DFT results

clean TiN(100), bis(ethylcyclopentadienyl)ruthenium adsorbed on a full inhibitor layer of benzaldehyde (bound by benzaldehyde → benzaldehyde*; 2.2 per nm²), in-plane cell area 1.78 nm² / rev-vdW-DF2//r²SCAN+rVV10 (remark: not checked against measurements) / molecular adsorption energy (negative if bound) -0.77 eV
surface-hydroxylated (-111)-oriented monoclinic HfO2 carrying 2.3 terminally bound and 2.3 bridged OH per nm², HfCl4 adsorbed on a full inhibitor layer of butanethiol (bound by BuSH + OH* → C4H9S* + H2O; 3.8 per nm²), less one molecule per cell,, in-plane cell area 1.31 nm² / HSE06-D3(BJ)//r²SCAN+rVV10 (remark: not checked against measurements) / molecular adsorption energy (negative if bound) -2.37 eV
bare W(110), Hf(NO3)4 adsorbed on a full inhibitor layer of aniline (bound by aniline → C6H6N* + ½ H2; 2.7 per nm²), 1.48 nm² cell / rev-vdW-DF2//r²SCAN+rVV10 (remark: not checked against measurements; the adsorbed precursor is ionized, so this holds only at about one per cell) / molecular adsorption energy (negative if bound) -1.12 eV